{"compound": "RhNa6F12", "space_group": "P-1, #2", "method": "r2SCAN shifted to the HSE06 gap", "linear absorption coefficient (direct transitions, 589 nm) [per μm]": 20}
{"compound": "PtIr2Hf", "space_group": "P4/mmm, #123", "system": "Ir-193 Mossbauer data", "method": "r²SCAN", "QS(Ir) [mm/s]": 0.80, "electric field gradient (EFG) Vzz at iridium nuclei [×10²¹ V/m²]": 5.11, "η of the EFG at Ir": 0.34}
{"compound": "ErSCl", "space_group": "Pmmn", "method": "r2SCAN+rVV10 and r2SCAN", "Fröhlich polaron coupling constant for holes": 2.72, "binding energy of the hole polaron [meV]": 94}
{"compound": "Er3Al5O12", "space_group": "Ia-3d", "system": "at 300 K", "method": "r²SCAN", "lattice thermal conductivity at a grain size of 100 nm [W/m-K]": 3.8, "heat capacity at constant volume (Cv) [MJ/(m³ K)]": 2.72, "anharmonic phonon line width in % of frequency (heat-capacity-weighted average)": 1.4, "100 × F_cubic/F_harmonic at classical thermal displacements": 13}
{"compound": "PtAu2Sn3", "space_group": "R-3c", "system": "197Au Mössbauer spectrum", "method": "r²SCAN", "QS(Au) [mm/s]": -1.80, "electric field gradient (EFG) Vzz at gold nuclei [×10²¹ V/m²]": -17.0, "η of the EFG at Au": 0.00}
{"compound": "hafnium orthosilicate", "space_group": "I41/amd, #141", "system": "La_Hf–Al_Si center", "method": "HSE", "remark": "Al_Si–La_Hf can rearrange into a lower defect", "binding energy (neutral defects, positive means attraction) [eV]": 0.22}
{"compound": "BiTe", "space_group": "P-3m1", "system": "holes", "method": "r2SCAN+SOC", "remark": "The undoped crystal's own electrons and holes change the coefficient by 10 μV/K or more up to 10²⁰ per cm³ at 300 K, up to 10²⁰ at 600 K and up to 10²⁰ at 900 K, and the second set's often at heavier doping and lower temperature too. Those values, of which some even have their sign reversed, hang on the overlap, and on giving electrons and holes the same relaxation time. r2SCAN can close a real gap. HSE06 gives these bands no gap", "Seebeck coefficient S at T = 900 K and doping concentration 1e+18 cm⁻³ [uV/K]": -39, "Seebeck coefficient S at T = 900 K and doping concentration 1e+19 cm⁻³ [uV/K]": -36, "Seebeck coefficient S at T = 900 K and doping concentration 1e+20 cm⁻³ [uV/K]": -6}
{"compound": "Ba2IrIn6", "space_group": "P-3m1", "system": "193Ir Mössbauer spectrum", "method": "r²SCAN", "QS(Ir) [mm/s]": -0.23, "electric field gradient (EFG) Vzz at iridium nuclei [×10²¹ V/m²]": -1.48, "η of the EFG at Ir": 0.00}
{"compound": "alpha-ZnP2O6", "space_group": "C2/c", "system": "interstitial Zn, in the growth that favours it most", "method": "r2SCAN with HSE06 band edges", "remark": "further charges may be stable", "formation energy in the +1 charge state with the Fermi level at the valence band maximum [eV]": -0.51}
{"compound": "TaTiC", "space_group": "P3m1, #156", "method": "r²SCAN", "energy of the lowest plasmon mode [eV]": 19.12, "width of the energy range where the principal components of Re ε differ in sign [eV]": 0.00}
{"compound": "B1 lead(II) selenide", "system": "point defect Se_Pb", "method": "DD-RSH-CAM", "remark": "further charges may be stable", "(2+/0) level relative to the valence band maximum [eV]": 0.02, "(2+/0) level's depth below the conduction band minimum [eV]": 0.51, "(0/2−) level relative to the valence band maximum [eV]": 0.02, "(0/2−) level's depth below the conduction band minimum [eV]": 0.50}
{"compound": "LiZn(CO3)(OH)", "space_group": "Pmn21, #31", "system": "point defect V_H, growth conditions most conducive to defect formation", "method": "r2SCAN with HSE06 band edges", "formation energy in the +1 charge state with the Fermi level at the valence band maximum [eV]": 1.63}
{"compound": "SnScSe3", "space_group": "Cmc21, #36", "system": "electrons as charge carriers", "method": "HSE06+SOC", "Seebeck coefficient S at T = 900 K and doping concentration 1e+20 cm⁻³ [uV/K]": 5}
{"compound": "Al2HgS4", "space_group": "I-4, #82", "method": "r²SCAN", "electric field gradient (EFG) Vzz at mercury nuclei [×10²¹ V/m²]": 9.06, "η of the EFG at Hg": 0.00, "abs(CQ) for Hg [MHz]": 84.8, "highest ν_NQR(Hg) [MHz]": 42.4}
{"compound": "CoOs2F12", "space_group": "P-1", "method": "r2SCAN+U+rVV10", "abs(CQ) for Os [MHz]": 8.13, "highest ν_NQR(Os) [MHz]": 4.21}
{"compound": "LaPtZnGa2", "space_group": "Imm2", "method": "r²SCAN", "electric field gradient (EFG) Vzz at platinum nuclei [×10²¹ V/m²]": 9.37, "η of the EFG at Pt": 0.22}
{"compound": "TaCoSr2O6", "space_group": "Fm-3m, #225", "system": "at 600 kelvin", "method": "r2SCAN+U", "median mean free path (MFP) of heat-conducting phonons [nm]": 2.3, "median group velocity of heat-carrying phonons [km/s]": 3.5, "median lifetime of the phonons responsible for heat conduction [ps]": 0.64}
{"compound": "Co2Fe15Y2", "space_group": "R-3m, #166", "method": "r2SCAN+SOC", "magneto-crystalline anisotropy energy density K_MCA [MJ/m³]": -0.11, "magnetic anisotropy energy (MAE) [meV per magnetic atom]": -0.011}
{"compound": "Mg2Ba2Sb3", "space_group": "C2/m, #12", "method": "HSE06+SOC", "intrinsic thermopower at room temperature [uV/K]": -4}
{"compound": "AlNaRbF6", "space_group": "P312, #149", "method": "HSE", "computed bandgap [eV]": 0.91}
{"compound": "TiRu2Ge", "space_group": "Fm-3m, #225", "method": "HSE06+SOC", "600 K conductivity-to-relaxation-time ratio (undoped) [×10¹⁸ per Ω m s]": 0.011, "900 K conductivity-to-relaxation-time ratio (undoped) [×10¹⁸ per Ω m s]": 0.23}
{"compound": "MnAl2WO8", "space_group": "Cmmm", "method": "r2SCAN+SOC", "magneto-crystalline anisotropy energy density K_MCA [MJ/m³]": 0.033, "magnetic anisotropy energy (MAE) [meV per magnetic atom]": 0.024}
{"compound": "tricopper silicide", "space_group": "I4/mmm, #139", "method": "r²SCAN", "smallest principal value of unscreened ħω_p [eV]": 6.92, "energy of the lowest plasmon mode [eV]": 18.25}
{"compound": "VFeSe3", "space_group": "P21, #4", "method": "r2SCAN+rVV10 shifted to the HSE06 gap", "refractive index at 589 nm nearly normal to the ab plane": 3.51, "refractive index along the b axis at 589 nm": 4.17, "principal refractive index at 589 nm (6° from a)": 4.30}
{"compound": "Pt2BaSi", "space_group": "Pnma, #62", "method": "r²SCAN", "η of the EFG at Si": 0.05}
{"compound": "Ir4Ru4Fe", "space_group": "I4/mmm, #139", "method": "r²SCAN", "electric field gradient (EFG) Vzz at iridium nuclei [×10²¹ V/m²]": 3.40, "η of the EFG at Ir": 0.31, "abs(CQ) for Ir [MHz]": 67.0, "highest ν_NQR(Ir) [MHz]": 34.0}
{"compound": "LaRh2O5", "space_group": "Pnma", "method": "HSE", "highest Rh on-site moment magnitude within atom-centered spheres [Bohr magnetons]": 0.44, "highest O on-site moment magnitude within atom-centered spheres [Bohr magnetons]": 0.21}
{"compound": "PtRhBa4", "space_group": "C2/c, #15", "method": "r2SCAN+rVV10", "energy above the ground-state hull [meV atom⁻¹]": 30, "E_coh per atom [eV/atom]": 3.87, "total density of states (TDOS) at EF [per eV per atom]": 0.48, "γ_band [mJ/(mol K²)]": 6.78, "mass per unit volume [g/cm3]": 5.63}
{"compound": "AlCdCuTe3", "space_group": "Cm, #8", "system": "point defect Al_Cu", "method": "HSE", "(2+/0) level relative to the valence band maximum [eV]": 1.11, "(2+/0) level's depth below the conduction band minimum [eV]": 0.40}
{"compound": "beta-SrCN2", "space_group": "R-3m", "system": "at 300 K", "method": "r²SCAN", "lattice thermal conductivity along the a axis within a single 100 nm grain [W/m-K]": 8.8, "grain-interior phonon thermal conductivity parallel to b at 100 nm grain size [W/m-K]": 8.8, "κL along c in a single 100 nm grain [W/m-K]": 7.0}
{"compound": "Mn3CoMgO8", "space_group": "Cm, #8", "method": "r2SCAN+U shifted to the HSE06 gap", "static index of refraction (electronic only)": 2.36, "electronic dielectric constant": 5.59, "refractive index at 589 nm": 2.73, "birefringence Δn at long wavelengths": 0.099, "birefringence value (Δn) at λ = 589 nm": 0.100, "energy at which direct absorption first reaches 1 per micrometre [eV]": 1.99}
{"compound": "La4RhIr2", "space_group": "C2/m", "system": "193Ir Mössbauer spectrum", "method": "r²SCAN", "QS(Ir) [mm/s]": -3.64, "electric field gradient (EFG) Vzz at iridium nuclei [×10²¹ V/m²]": -23.6, "η of the EFG at Ir": 0.07}